PBEsol gives Ba3GeS4 (Pm-3m) a bulk modulus of 49 GPa.